DFT results

[DFT (r2SCAN)] HfZrO4 (No. 2), Pt dopant on a Zr site (Pt_Zr), alloy with ordered site occupancies (remark: this charge state isn't settled): Bader charge of the Pt atom (defect charge +2) = 1.92 e
[DFT (r2SCAN)] C-type La2O3, Pt interstitial (Pt_i) (remark: the guest may have taken a host atom's site; this charge state isn't settled): Bader charge of the Pt atom (defect charge -3) = -1.15 e
[DFT (r2SCAN)] Ga3AlP4 (No. 215), Pt interstitial (Pt_i), alloy with ordered site occupancies: Bader charge of the Pt atom (defect charge +2) = -0.49 e, Bader charge of the Pt atom (defect charge +1) = -0.61 e, Bader charge of the Pt atom (defect charge 0) = -0.71 e
[DFT (r2SCAN)] ZrSiO4 (I41/amd), Pt on Si's site: Bader charge of the Pt atom (defect charge +1) = 1.68 e, Bader charge of the Pt atom (defect charge 0) = 1.46 e, Bader charge of the Pt atom (defect charge -1) = 1.20 e, Bader charge of the Pt atom (defect charge -2) = 0.87 e, Bader charge of the Pt atom (defect charge -3) = 0.46 e, Bader charge of the Pt atom (defect charge -4) = 0.13 e
[r²SCAN+rVV10] rhombohedral Sb2Te3 (No. 166), Pt interstitial (Pt_i): Bader charge of the Pt atom (defect charge 0) = -0.56 e
[r²SCAN+rVV10] Ge4Se3S (No. 2), Pt dopant on a Ge site (Pt_Ge), ordered alloy, 2i site coordinated by 1 S and 2 Se, mean distance 2.53 Å: Bader charge of the Pt atom (defect charge +1) = 0.02 e, Bader charge of the Pt atom (defect charge 0) = -0.10 e, Bader charge of the Pt atom (defect charge -2) = -0.30 e